Simulation summary

α-cristobalite SiO₂(101) terminated by 4.9 non-geminal single silanol groups per nm², reaction O-InEt2* + O3 → O-InEt(OOOEt)* (oxidant's insertion; following O-H* + InEt3 → O-InEt2* + C2H6; the grafted In is bonded to one O and one OH of the surface), cell cross-section 1.63 nm² parallel to the surface by HSE06-D3(BJ)//r2SCAN+rVV10 (remark: not checked against measurements; an electron probably moves on adsorption; its electronic state is in doubt; one determinant describes ozone poorly; the surface has already gained unpaired spins) -> energy barrier measured from the adsorbed state 0.28 eV
otherwise H-terminated Si(001)-(2×1) with rebonded SB steps, reaction SiH2Cl2(g) → SiH2Cl* + Cl* (dissociative adsorption) at two neighbouring rebonded atoms at a step's foot (bare Si and bare Si), cell cross-section 4.73 nm² parallel to the surface by RPBE//r2SCAN+rVV10 (remark: r2SCAN+rVV10 missed its lab check on barriers; a lower path may exist) -> energy barrier measured from the adsorbed state 0.04 eV, E_TS − E(separated reactants) 0.22 eV, E_a,rev 2.16 eV, effective energy barrier (largest climb from any state to any later state on the path) 0.22 eV